Calculated properties

We ran r2SCAN on HSE06 geometries on a substitutional N dopant adjacent to a substitutional Si dopant in diamond (C) (charge 0, spin 1/2, about Cs symmetry, nucleus: C with 4 C at 1.53 to 1.54 Å, 3.72 Å from the atom with the most spin, mean of 2 alike) and found that its net spin on the atom (in its Voronoi cell) is 0.011 electrons.